When SrPbHfTiO6 (space group Pmm2) is calculated with r²SCAN, the directional harmonic mean hole mass ⟨1/mh*⟩⁻¹ is 0.557 m_e.